Simulation summary

Compound, Space group, Method, Remark, Result
Al4B6O15, R3, DFT (r2SCAN), -, elastic constant (C15) 1.9 GPa
Ti4RhIr, C2/m, DFT (r2SCAN), -, elastic constant (C11) 277 GPa; elastic constant (C12) 128 GPa; elastic constant (C13) 118 GPa; elastic constant (C22) 325 GPa; elastic constant (C23) 117 GPa; elastic constant (C33) 329 GPa
NiInSn3, "C2/m, monoclinic", DFT (r2SCAN), -, elastic constant (C44) 32.0 GPa; elastic constant (C55) 39.5 GPa; elastic constant (C66) 26.1 GPa; elastic constant (C15) -0.8 GPa; elastic constant (C25) -5.0 GPa; elastic constant (C35) 2.0 GPa
Mg2MnRh3, "Cmmm, orthorhombic", DFT (r2SCAN), -, elastic constant (C44) 92.9 GPa; elastic constant (C55) 92.6 GPa; elastic constant (C66) 53.2 GPa
MgNiZn11, "C2/m, monoclinic", DFT (r2SCAN), -, elastic constant (C11) 121 GPa; elastic constant (C12) 73.2 GPa; elastic constant (C13) 72.0 GPa; elastic constant (C22) 124 GPa; elastic constant (C23) 90.1 GPa; elastic constant (C33) 132 GPa
Ti2CAs, R3m, DFT (r2SCAN), -, elastic constant (C11) 218 GPa; elastic constant (C12) 152 GPa; elastic constant (C13) 136 GPa; elastic constant (C33) 294 GPa; elastic constant (C44) 125 GPa; elastic constant (C14) 2.2 GPa
C7H14N2O4, "P-1, triclinic", r2SCAN+rVV10, -, elastic constant (C11) 29.0 GPa; elastic constant (C12) 16.0 GPa; elastic constant (C13) 16.2 GPa; elastic constant (C22) 23.2 GPa; elastic constant (C23) 10.9 GPa; elastic constant (C33) 29.9 GPa
YCo2RuC, "P4/mmm, tetragonal", DFT (r2SCAN), -, elastic constant (C11) 276 GPa; elastic constant (C12) 134 GPa; elastic constant (C13) 86.8 GPa; elastic constant (C33) 382 GPa; elastic constant (C44) 83.8 GPa; elastic constant (C66) 81.9 GPa
La2WO4(TeO3)2, "C2/c, monoclinic", DFT (r2SCAN), -, elastic constant (C11) 109 GPa; elastic constant (C12) 49.5 GPa; elastic constant (C13) 65.7 GPa; elastic constant (C22) 127 GPa; elastic constant (C23) 75.1 GPa; elastic constant (C33) 185 GPa
Ni3Pt2, "Pm, monoclinic", DFT (r2SCAN), -, elastic constant (C11) 365 GPa; elastic constant (C12) 142 GPa; elastic constant (C13) 131 GPa; elastic constant (C22) 378 GPa; elastic constant (C23) 156 GPa; elastic constant (C33) 348 GPa
MgAg4Zn2Ga2, "C2/m, monoclinic", DFT (r2SCAN), -, elastic constant (C46) -3.9 GPa
Cu3ZnAl2, "Imma, orthorhombic", DFT (r2SCAN), -, elastic constant (C11) 253 GPa; elastic constant (C12) 131 GPa; elastic constant (C13) 30.9 GPa; elastic constant (C22) 163 GPa; elastic constant (C23) 123 GPa; elastic constant (C33) 256 GPa
Li3GaGeO5, Pna21, DFT (r2SCAN), -, elastic constant (C11) 153 GPa; elastic constant (C12) 58.2 GPa; elastic constant (C13) 51.7 GPa; elastic constant (C22) 134 GPa; elastic constant (C23) 49.1 GPa; elastic constant (C33) 155 GPa
Zr2Ni2InSb, "I-42d, tetragonal", DFT (r2SCAN), -, elastic constant (C11) 251 GPa; elastic constant (C12) 69.0 GPa; elastic constant (C13) 69.9 GPa; elastic constant (C33) 246 GPa; elastic constant (C44) 69.7 GPa; elastic constant (C66) 70.3 GPa
La2Pd4Zn3Al, P-4m2, DFT (r2SCAN), -, elastic constant (C11) 116 GPa; elastic constant (C12) 81.0 GPa; elastic constant (C13) 97.3 GPa; elastic constant (C33) 128 GPa; elastic constant (C44) 25.7 GPa; elastic constant (C66) 6.7 GPa
Mn2Te2Se, "R-3m, rhombohedral", r2SCAN+rVV10, -, elastic constant (C11) 81.9 GPa; elastic constant (C12) 30.4 GPa; elastic constant (C13) 22.6 GPa; elastic constant (C33) 34.1 GPa; elastic constant (C44) 9.8 GPa; elastic constant (C14) -4.1 GPa
CaMg3Ag4, P4/mmm, DFT (r2SCAN), -, elastic constant (C11) 106 GPa; elastic constant (C12) 21.9 GPa; elastic constant (C13) 47.6 GPa; elastic constant (C33) 81.9 GPa; elastic constant (C44) 32.6 GPa; elastic constant (C66) 12.7 GPa
NbVPd4, "C2/m, monoclinic", DFT (r2SCAN), -, elastic constant (C11) 342 GPa; elastic constant (C12) 144 GPa; elastic constant (C13) 108 GPa; elastic constant (C22) 317 GPa; elastic constant (C23) 128 GPa; elastic constant (C33) 336 GPa
Sc5Si2Te2, "Cmce, orthorhombic", DFT (r2SCAN), -, elastic constant (C11) 136 GPa; elastic constant (C12) 43.7 GPa; elastic constant (C13) 44.4 GPa; elastic constant (C22) 160 GPa; elastic constant (C23) 26.2 GPa; elastic constant (C33) 158 GPa
C17H9Cl2NO3Pb, P-1, r2SCAN+rVV10, -, elastic constant (C24) 5.0 GPa; elastic constant (C25) -4.9 GPa; elastic constant (C26) -2.8 GPa; elastic constant (C34) 6.1 GPa; elastic constant (C35) -7.5 GPa; elastic constant (C36) -5.0 GPa
Sr4GaSb4, "P4_2/nmc, tetragonal", r2SCAN+rVV10, -, elastic constant (C11) 58.8 GPa; elastic constant (C12) 38.6 GPa; elastic constant (C13) 18.7 GPa; elastic constant (C33) 72.4 GPa; elastic constant (C44) 12.5 GPa; elastic constant (C66) 32.0 GPa
Sr12As5N2, "C2/m, monoclinic", r2SCAN+rVV10, -, elastic constant (C11) 62.9 GPa; elastic constant (C12) 22.5 GPa; elastic constant (C13) 25.0 GPa; elastic constant (C22) 67.3 GPa; elastic constant (C23) 19.8 GPa; elastic constant (C33) 64.8 GPa
Y5GeS5, "C2/m, monoclinic", DFT (r2SCAN), -, elastic constant (C46) -0.3 GPa
MgZn12Ga6, "R-3, rhombohedral", DFT (r2SCAN), elastically unstable, elastic constant (C15) 17.7 GPa